## pristine W(110) compared to a-SiO<sub>2</sub> with a surface OH density of 4.1 per nm², initial uptake of bis(cyclopentadienyl)dimethylhafnium after the inhibitor bis(dimethylamino)dimethylsilane (100 Pa; a full layer wherever it stays), precursor gas at 10 Pa
transition-state theory on optB88-vdW//r²SCAN+rVV10 (no better than guessing on published processes) results
remark: r2SCAN+rVV10 missed its lab check on sticking probabilities; first steps on ideal surfaces, not a film's selectivity; one patch of a glass that a learned potential made; the limits are for a further step that takes 1 s or no time; the slab has a lower form; this approach missed its lab check on selectivity; uptake on SiO2 is rough; uptake on W(110) is rough
lower limit of the common logarithm of the W(110)-to-SiO<sub>2</sub> uptake-rate ratio at 150 °C: -15.1
lower limit of the common logarithm of the W(110)-to-SiO<sub>2</sub> uptake-rate ratio at 250 °C: -14.8
lower limit of the common logarithm of the W(110)-to-SiO<sub>2</sub> uptake-rate ratio at 350 °C: -14.7
maximum log10 ratio of uptake rates, W(110) over SiO<sub>2</sub>, at 150 °C (upper bound): -8.7
maximum log10 ratio of uptake rates, W(110) over SiO<sub>2</sub>, at 250 °C (upper bound): -7.3
maximum log10 ratio of uptake rates, W(110) over SiO<sub>2</sub>, at 350 °C (upper bound): -6.4